Computed values

A neutral vacancy on the Si sublattice (site 2 of 3) in lanthanum platinum silver silicide La2Pt3AgSi4 [P-4m2, No. 115] (simulation box of 40 atoms) was studied in MS1, where its D(E) averaged from about 0.4 eV below to about 0.4 eV above E_F equals 0.462 states/eV per atom. Within HSE, a vanadium dopant on a Ta site in TaPdCu4 intermetallic [F-43m, No. 216] (substituted fraction x = 1/4) (remark: doubtful: the average over energy may be far from the value at the Fermi level itself, and can even change the other way) is found to have a D(E) averaged from about 0.4 eV below to about 0.4 eV above E_F of 0.360 states/eV per atom. Ru4FeGa5 intermetallic [P4/mmm, No. 123] was studied in LDA, where its computed band gap equals 0.0 eV. A neutral vacancy on the Co sublattice in Zr4CoGa intermetallic [P4/mcc, No. 124] (simulation box of 24 atoms) was studied in HSE, where its D(E) averaged from about 0.4 eV below to about 0.4 eV above E_F equals 0.955 states/eV per atom. Ni5GeS2 [I4/mmm, No. 139] was studied in r²SCAN (remark: doubtful: it includes the strain energy of another functional's geometry), where its heat of formation equals -0.4 eV atom⁻¹. Cd3HgSSe3 [Amm2, No. 38] was studied in GGA-PBEsol, where its heat of formation equals -0.5 eV atom⁻¹. Within r²SCAN, the cesium magnesium iodide CsMgI3 [P6_3/mmc, No. 194] is found to have a lattice parameter a of 8.298 Å and a lattice parameter c of 7.039 Å. Au5AgZn4 [P4/mmm] was studied in LDA, where its D(E) averaged from about 0.2 eV below to about 0.2 eV above E_F equals 0.246 states/eV per atom. A Ga dopant on a Mg site in spinel Mg2VO4 (substituted fraction x = 1/8) was studied in HSE (remark: doubtful: the cell's symmetry or starting geometry may have kept it from a lower structure), where its D(E) averaged from about 0.4 eV below to about 0.4 eV above E_F equals 0.073 states/eV per atom and its maximum local spin moment equals 1.227 μ_B. the vanadium silver sulfide V4AgS8 [I-4m2, No. 119] was studied in GGA-PBEsol (remark: without LO-TO splitting), where its highest optical phonon frequency at Γ equals 412 cm-1. Within r2SCAN+SOC, the (100) surface of HgZnTe2 [Pna21] (11.5 Å film) is found to have an ionization potential (IP) of 5.1 eV. A F dopant on an O site (next to 4 Sn) in a sheet of tin copper oxide Sn3CuO4 (substituted fraction x = 1/16) was studied in HSE, where its substitutional energy equals -1.4 eV. Within rev-vdW-DF2, Rh2Sn3Pb intermetallic [Fmm2, No. 42] is found to have a D(E) averaged from about 0.4 eV below to about 0.4 eV above E_F of 0.452 states/eV per atom. Within HSE, a neutral H vacancy (next to 1 S) in Cs2H2SSe [P1] (36-atom cell, from the pure elements) is found to have a formation enthalpy of 1.2 eV. Within r²SCAN, a Ta dopant on a W site in WAl5 intermetallic [P6_322, No. 182] (substituted fraction x = 1/6) is found to have a lattice parameter a of 4.880 Å, a lattice parameter c of 8.862 Å, a mean dopant–neighbour distance over the 12 closest atoms of 2.796 Å and a relative variation of the volume per atom of 0.812 %. FeIr2Rh intermetallic [I4/mmm, No. 139] was studied in GGA-PBEsol, where its total magnetic moment per atom equals 0.7 μB/atom. Within PET-OMat-S (machine-learned potential), Mn2Fe5Co intermetallic [R3m, No. 160] is found to have a heat of formation of 0.1 eV atom⁻¹. Within r²SCAN, the (001) surface of low-temperature orthorhombic NaCN [Pmmn] (4.9 Å film) is found to have an ionization potential (IP) of 7.4 eV. A neutral vacancy on the C sublattice in Hf6CN5 [R-3, No. 148] (simulation box of 48 atoms) was studied in r²SCAN, where its D(E) averaged from about 0.4 eV below to about 0.4 eV above E_F equals 0.248 states/eV per atom. Within HSE, the (111) facet of thallium rhenium chloride Tl2ReCl6 [Fm-3m, No. 225] (5.6 Å thin film) (remark: not the ground state) is found to have a ⟨d_NN⟩ of 2.554 Å, a film thickness t from the outermost nuclear positions of 2.706 Å and a shortest nearest-neighbor distance of 2.360 Å. Within GGA-PBEsol, a neutral vacancy on the Mo sublattice (site 2 of 2) in Ti4Mo3Al9 intermetallic [P4/mmm, No. 123] (simulation box of 32 atoms) is found to have a D(E) averaged from about 0.4 eV below to about 0.4 eV above E_F of 0.665 states/eV per atom. Within PET-OMat-S (machine-learned potential), a neutral As-on-Sb antisite in Al6As5Sb [Pmm2] (48-atom cell, from the pure elements) is found to have a formation enthalpy of -0.8 eV. BeZn3Se2S2 [Cmm2] was studied in HSE, where its elastic-constant Debye temperature T_D equals 353.6 K. Within GGA-PBEsol, the (100) facet of orthorhombic GdF3 (9.8 Å thin film) is found to have a ⟨d_NN⟩ of 2.232 Å, a film thickness t from the outermost nuclear positions of 8.958 Å and a shortest nearest-neighbor distance of 2.155 Å. Within HSE, the (010) facet of lanthanum yttrium indium telluride La2YIn3Te6 [C2/m, No. 12] (6.7 Å thin film) is found to have a computed smallest direct gap of 0.969 eV. The (100) facet of CaCo2B2N [I4/mmm, No. 139] (3.4 Å thin film) was studied in PBEsol+SOC, where its D(E) averaged from about 0.2 eV below to about 0.2 eV above E_F equals 0.798 states/eV per atom, its maximum local spin moment equals 0.829 μ_B and its largest orbital moment magnitude on any atom equals 0.067 μ_B. Within SOGGA, a Sb dopant on a Ta site in gamma′-TaCo3 (with 25% antimony) is found to have a D(E) averaged from about 0.4 eV below to about 0.4 eV above E_F of 1.186 states/eV per atom. Neutral Cu at an interstitial site in lithium radium iron fluoride LiRaFeF6 [P312, No. 149] (simulation box of 27 atoms) was studied in DSH, where its computed HOMO-LUMO gap equals 0.000 eV, its net magnetic moment of the simulation cell (spin only) equals 14 μ_B and its maximum local spin moment equals 4.240 μ_B. A Rh dopant on a Cr site in L12-ordered CrPt3 (substituted fraction x = 1/8) was studied in GGA-PBEsol (remark: doubtful), where its substitutional energy equals 1.2 eV. The (100) facet of Fe4CoPt3 intermetallic [I4/mmm, No. 139] (3.8 Å thin film) was studied in r²SCAN, where its total magnetic moment per atom equals 2.1 μB/atom. The (100) facet of titanium cobalt germanide TiCoGe2 [P4/nmm, No. 129] (5.5 Å thin film) was studied in HSE, where its D(E) averaged from about 0.2 eV below to about 0.2 eV above E_F equals 0.542 states/eV per atom. Within r2SCAN+SOC, a B dopant on a C site (site 2 of 5) in zirconium tantalum molybdenum carbide Zr2Ta2MoC5 [Imm2, No. 44] (substituted fraction x = 1/15) is found to have a D(E) averaged from about 0.4 eV below to about 0.4 eV above E_F of 0.306 states/eV per atom.